| Formula | Symmetry | System | Method | Remark | Result |
|---|---|---|---|---|---|
| MnIr2Al4 | R-3m | - | r2SCAN | without LO-TO splitting | ω_max(Γ) 377 cm⁻¹ |
| ZnLa2C2 | I4/mmm | - | PBEsol | - | ρ_calc 6.423 g/cm³; mean nearest-neighbor separation 2.135 angstrom; unit-cell edge length a 3.899 angstrom; lattice constant c 12.49 angstrom; ⟨d⟩ from the Zn site to its 2 NNs 1.920 angstrom |
| Rh2Al3 | I4/mmm | - | PET-OMAD-S (machine-learned potential) | - | volume per atom 14 Å³ per atom |
| TiFe2In | P4/mmm | - | PBEsol | - | volume per atom 13 Å³ per atom |
| ZrB12 | Fm-3m | - | r2SCAN | - | lowest optical-branch frequency at the BZ center (negative for an imaginary mode) 195.8 cm⁻¹ |
| TlKIn2O2 | Cm | on the lattice of CsKIn2O2 | HSE06 | - | theoretical direct gap Eg,dir 1.446 eV |
| ordered V2NbMo0.5W0.5Se8 | Amm2 | - | BEEF-vdW | doubtful: it includes the strain energy of another functional's geometry | ΔHf -0.7 eV atom⁻¹ |
| Ni3AgCu2Au2 | R3m | - | vdW-DF3-opt2 | - | density of electronic states g(E) within roughly 0.2 eV on either side of the Fermi level 0.844 states/eV per atom |